| Crystal | System | Functional | Remark | Result |
|---|---|---|---|---|
| gaseous SrH2 | name: strontium dihydride | binary-encounter-Bethe (BEB) theory on Hartree-Fock orbitals with an ωB97M-V threshold | not checked against measurements | total ionization cross section at an incident electron energy of 8 eV 0.0919 Å²; total ionization cross section at an incident electron energy of 10 eV 1.30 Å²; total ionization cross section at an incident electron energy of 12 eV 2.66 Å²; total ionization cross section at an incident electron energy of 15 eV 4.20 Å²; total ionization cross section at an incident electron energy of 20 eV 5.71 Å²; total ionization cross section at an incident electron energy of 30 eV 6.78 Å² |
| amorphous In-Ga-Zn oxide (In:Ga:Zn = 1:3:2) | In atom (neighbours O at 2.06, 2.09, 2.16 and 2.24 Å; H at 2.25 Å; nearest metal Zn at 3.06 Å; 2.02 Å from the defect) at an O vacancy holding one H (charge 0; as H on metal; the missing O was bonded to 2 In and 1 Ga; nearest metals In at 1.7 Å, In at 2.0 Å, Ga at 2.2 Å, Zn at 3.4 Å and Zn at 3.5 Å) | r2SCAN | not checked against measurements; a learned potential made the glass; this method's Ga and In couplings were 30 to 70% too small in two measured radicals; the isotropic part lacks core polarization; this form is never the stable one in HSE06 | a<sub>iso</sub>(¹¹⁵In) 556 MHz; smallest-magnitude eigenvalue of the In-115 hyperfine matrix 527 MHz; ¹¹⁵In HFCC (intermediate-magnitude principal component) 531 MHz; principal value of A(¹¹⁵In) with the largest magnitude 610 MHz |
| In-Ga-Zn oxide (amorphous, 3:1:2 metal atomic ratio) | In atom (bonded to 6 O at 2.09 to 2.55 Å), defect-free, quenched sample 4 | r2SCAN with semicore states | such values missed their lab check, which had only other elements; a learned potential made the glass | ¹¹⁵In quadrupolar coupling constant C_Q 227 MHz |
| reaction MoOCl4(g) → Mo(s) + 2 Cl2(g) + 1/2 O2(g) | - | rev-vdW-DF2 | this method missed its lab check, putting depositions too far uphill | ZPE-uncorrected reaction energy (electronic energies only) 6.66 eV; ΔG at 200 °C with each gas at 1 bar 5.67 eV; ΔG at 300 °C with each gas at 1 bar 5.48 eV; ΔG at 400 °C with each gas at 1 bar 5.29 eV |
| an extra La atom in organosilicate glass (SiCOH) with CH2 as a quarter of its bridges | charge +1, Fermi level at mid-gap, mean over cells' lowest sites | DD-PBE0 on r2SCAN geometries | not checked against measurements; the glass is a bond-switching model | incorporation energy relative to an isolated La atom -4.40 eV |
| gaseous GeF3Br⁻ | doublet, anion of: bromotrifluorogermane | ωB97X-D3(BJ) | - | shortest distance from the central germanium atom to a ligand fluorine atom 1.768 angstrom; max. central atom-ligand distance d(Ge-F) 1.811 angstrom; distance between Ge and Br 2.599 angstrom; smallest ∠(Br–Ge–F) 98 deg; largest Br–Ge–F bond angle 156 deg; smallest F–Ge–F bond angle 97 deg |
| gas-phase dissociation InCl(OMe)⁺ → In(OMe)⁺ + Cl | - | ωB97M-V//ωB97X-D3(BJ) | not checked against measurements | E<sub>diss</sub> at 0 K 2.49 eV |
| wurtzite AlN with 33.3% Gd on the cation sublattice | (0001) film at +3% biaxial strain, one quasi-random Al32Gd16N48 cell | LDA | the same calculation in r2SCAN+rVV10 missed its lab check | ion-clamped dielectric constant perpendicular to c 5.92; high-frequency dielectric constant parallel to the c axis 6.00 |
| gaseous SnMe(OH) | name: hydroxo(methyl)tin | ωB97M-V//ωB97X-D3(BJ) | not checked against measurements | VIE 8.49 eV; adiabatic ionization energy (AIE) 8.23 eV; EA_v 0.44 eV; EA_ad 0.59 eV; vertical electron detachment energy of the anion 0.67 eV |
| ε-Au<sub>3</sub>In | averaged over orientations, single crystal with fully diffuse surfaces, with the a axis shorter than b | r2SCAN + a Boltzmann size-effect model | not checked against measurements; its bulk resistivity comes from a calculation that missed its lab check | resistivity of a 5 nm wide square wire at 295 K 29.9 μΩ cm; resistivity of a 10 nm wide square wire at 295 K 20.4 μΩ cm; resistivity of a 20 nm wide square wire at 295 K 15.6 μΩ cm; resistivity of a 50 nm wide square wire at 295 K 12.9 μΩ cm |
| m-HfO<sub>2</sub> | O-site Te (Te<sub>O</sub>), on the O site with 3 Hf neighbours at a mean 2.08 Å, net spin 1 μB at charge +1 and 0 μB at charge 0 | DD-r2SCAN | it has rearranged away from the named sites; one charge is never the lowest (negative U) | configuration-coordinate difference ΔQ between the q = +1 and q = 0 equilibrium geometries 3.74 amu^½ Å; maximum atomic displacement between charge states +1 and 0 0.21 angstrom |
| SiHCl<sub>3</sub> on F- and NH-terminated β-Si<sub>3</sub>N<sub>4</sub>(0001) (6.0 and 6.0 per nm², respectively) | coverage 0.67 per nm², intact | r2SCAN+rVV10 | - | closest nonbonded contact between adsorbate Si and surface F 3.08 angstrom; maximum adsorption-induced Si–H bond length change -0.013 angstrom; maximum adsorption-induced Si–Cl bond length change 0.008 angstrom |